scalar-relativistic CCSD(T) gives an isolated pair of neutral Nb and Ru atoms (lowest electronic state found, relative to the separate atoms) (remark: not checked against measurements) a two-body interaction energy at 0.45 Å separation of 3619.6 eV, a two-body interaction energy at 0.5 Å separation of 2613.4 eV, a two-body interaction energy at 0.6 Å separation of 1476.6 eV, a two-body interaction energy at 0.7 Å separation of 879.4 eV, a two-body interaction energy at 0.8 Å separation of 520.9 eV and a two-body interaction energy at 0.9 Å separation of 303.6 eV. scalar-relativistic Hartree-Fock predicts that an isolated neutral C–Fe atom pair (lowest electronic state found, relative to the separate atoms) (remark: not checked against measurements) has a two-body interaction energy at 0.35 Å separation of 901.5 eV, a two-body interaction energy at 0.4 Å separation of 646.6 eV, a two-body interaction energy at 0.45 Å separation of 472.2 eV, a two-body interaction energy at 0.5 Å separation of 345.4 eV, a two-body interaction energy at 0.6 Å separation of 185.4 eV and a two-body interaction energy at 0.7 Å separation of 100.6 eV. scalar-relativistic r2SCAN predicts that an isolated neutral He–Cl atom pair (lowest electronic state found, relative to the separate atoms) (remark: not checked against measurements) has a two-body interaction energy at 1.2 Å separation of 6.014 eV, a two-body interaction energy at 1.3 Å separation of 4.270 eV, a two-body interaction energy at 1.4 Å separation of 3.020 eV, a two-body interaction energy at 1.5 Å separation of 2.127 eV, a two-body interaction energy at 1.6 Å separation of 1.492 eV and a two-body interaction energy at 1.8 Å separation of 0.723 eV. scalar-relativistic LDA gives an isolated pair of neutral Se and Te atoms (lowest electronic state found, relative to the separate atoms) (remark: not checked against measurements) a two-body interaction energy at 1.3 Å separation of 56.75 eV, a two-body interaction energy at 1.4 Å separation of 36.60 eV, a two-body interaction energy at 1.5 Å separation of 22.70 eV, a two-body interaction energy at 1.6 Å separation of 13.12 eV, a two-body interaction energy at 1.8 Å separation of 2.174 eV and a two-body interaction energy at 2 Å separation of -2.554 eV. scalar-relativistic LDA gives an isolated neutral Zn–Bi atom pair (lowest electronic state found, relative to the separate atoms) (remark: not checked against measurements; lacks spin-orbit coupling, which matters here) a two-body interaction energy at 1.8 Å separation of 4.886 eV, a two-body interaction energy at 2 Å separation of 1.332 eV, a two-body interaction energy at 2.2 Å separation of -0.062 eV, a two-body interaction energy at 2.4 Å separation of -0.466 eV, a two-body interaction energy at 2.6 Å separation of -0.532 eV and a two-body interaction energy at 2.8 Å separation of -0.577 eV. scalar-relativistic CCSD(T) gives an isolated neutral Ca–Tc atom pair (lowest electronic state found, relative to the separate atoms) (remark: not checked against measurements; less sure, as one determinant describes the pair poorly) a two-body interaction energy at 1.8 Å separation of 2.796 eV and a two-body interaction energy at 2 Å separation of 1.006 eV. scalar-relativistic PBE0 gives an isolated neutral W–Pt atom pair (lowest electronic state found, relative to the separate atoms) (remark: not checked against measurements) a two-body interaction energy at 0.45 Å separation of 7594.2 eV, a two-body interaction energy at 0.5 Å separation of 5333.6 eV, a two-body interaction energy at 0.6 Å separation of 2697.9 eV, a two-body interaction energy at 0.7 Å separation of 1476.1 eV, a two-body interaction energy at 0.8 Å separation of 842.7 eV and a two-body interaction energy at 0.9 Å separation of 494.7 eV. scalar-relativistic ωB97M-V predicts that an isolated neutral Kr–I atom pair (lowest electronic state found, relative to the separate atoms) (remark: not checked against measurements) has a two-body interaction energy at 0.3 Å separation of 11135.6 eV, a two-body interaction energy at 0.35 Å separation of 7619.0 eV, a two-body interaction energy at 0.4 Å separation of 5279.8 eV, a two-body interaction energy at 0.45 Å separation of 3744.5 eV, a two-body interaction energy at 0.5 Å separation of 2750.7 eV and a two-body interaction energy at 0.6 Å separation of 1597.8 eV. scalar-relativistic CCSD(T) gives an isolated neutral Cl–Cu atom pair (lowest electronic state found, relative to the separate atoms) (remark: not checked against measurements) a two-body interaction energy at 1.1 Å separation of 37.11 eV, a two-body interaction energy at 1.2 Å separation of 22.46 eV, a two-body interaction energy at 1.3 Å separation of 12.74 eV, a two-body interaction energy at 1.4 Å separation of 6.310 eV, a two-body interaction energy at 1.5 Å separation of 2.139 eV and a two-body interaction energy at 1.6 Å separation of -0.499 eV. scalar-relativistic ωB97M-V gives an isolated neutral Sr–Ag atom pair (lowest electronic state found, relative to the separate atoms) (remark: not checked against measurements) a two-body interaction energy at 2.2 Å separation of 1.094 eV, a two-body interaction energy at 2.4 Å separation of -0.031 eV and a two-body interaction energy at 2.6 Å separation of -0.620 eV. scalar-relativistic CCSD(T) predicts that an isolated neutral Cr–Nb atom pair (lowest electronic state found, relative to the separate atoms) (remark: not checked against measurements; less sure, as one determinant describes the pair poorly) has a two-body interaction energy at 1.4 Å separation of 6.504 eV, a two-body interaction energy at 1.5 Å separation of 1.690 eV, a two-body interaction energy at 1.6 Å separation of -0.548 eV and a two-body interaction energy at 1.8 Å separation of -1.940 eV. scalar-relativistic CCSD(T) predicts that an isolated neutral Tc–Cd atom pair (lowest electronic state found, relative to the separate atoms) (remark: not checked against measurements) has a two-body interaction energy at 0.4 Å separation of 5645.6 eV, a two-body interaction energy at 0.45 Å separation of 4025.8 eV, a two-body interaction energy at 0.5 Å separation of 2975.0 eV, a two-body interaction energy at 0.6 Å separation of 1706.6 eV, a two-body interaction energy at 0.7 Å separation of 994.0 eV and a two-body interaction energy at 0.8 Å separation of 579.2 eV. scalar-relativistic LDA gives an isolated neutral B–Ge atom pair (lowest electronic state found, relative to the separate atoms) (remark: not checked against measurements) a two-body interaction energy at 0.35 Å separation of 922.4 eV, a two-body interaction energy at 0.4 Å separation of 666.8 eV, a two-body interaction energy at 0.45 Å separation of 483.0 eV, a two-body interaction energy at 0.5 Å separation of 351.1 eV, a two-body interaction energy at 0.6 Å separation of 192.3 eV and a two-body interaction energy at 0.7 Å separation of 111.8 eV. scalar-relativistic PBE0 gives an isolated neutral Nb–Bi atom pair (lowest electronic state found, relative to the separate atoms) (remark: not checked against measurements; lacks spin-orbit coupling, which matters here) a two-body interaction energy at 1.8 Å separation of 10.86 eV, a two-body interaction energy at 2 Å separation of 3.226 eV, a two-body interaction energy at 2.2 Å separation of -0.433 eV and a two-body interaction energy at 2.4 Å separation of -1.783 eV. scalar-relativistic Hartree-Fock gives an isolated neutral Fe–Kr atom pair (lowest electronic state found, relative to the separate atoms) (remark: not checked against measurements) a two-body interaction energy at 1.2 Å separation of 53.57 eV, a two-body interaction energy at 1.3 Å separation of 37.32 eV, a two-body interaction energy at 1.4 Å separation of 25.95 eV, a two-body interaction energy at 1.5 Å separation of 18.29 eV, a two-body interaction energy at 1.6 Å separation of 13.09 eV and a two-body interaction energy at 1.8 Å separation of 7.104 eV. scalar-relativistic CCSD(T) gives an isolated pair of neutral Si and Ru atoms (lowest electronic state found, relative to the separate atoms) (remark: not checked against measurements) a two-body interaction energy at 1.1 Å separation of 59.06 eV, a two-body interaction energy at 1.2 Å separation of 35.21 eV, a two-body interaction energy at 1.3 Å separation of 20.54 eV, a two-body interaction energy at 1.4 Å separation of 11.34 eV, a two-body interaction energy at 1.5 Å separation of 5.457 eV and a two-body interaction energy at 1.6 Å separation of 1.469 eV.